Q: What does PBEsol give for Rb2NaTa3O9 (space group #164)?
A: The bulk modulus K is 202 GPa.